Task: estimate the DFT-r2SCAN result for Au on the Ga site in ZB GaAs (charge -2, atom: Ga with 4 As at 2.41 to 2.47 Å, 4.0 Å from the defect).
Answer: Bader charge of Ga (ground state) 0.65 e and change in the Bader charge of Ga (from the perfect crystal) -0.02 e